At the GGA-PBEsol level, Al7Ga2P3As6 [Cm] shows a directional harmonic mean hole mass ⟨1/mh*⟩⁻¹ of 0.235 m0 and a mixing enthalpy with respect to P3m1 Ga3PAs2 and P3m1 Al3PAs2 of 4.512 meV/atom. At the rev-vdW-DF2 level, Ga4SeS3 [Cm] shows a directional harmonic mean hole mass ⟨1/mh*⟩⁻¹ of 0.360 m0.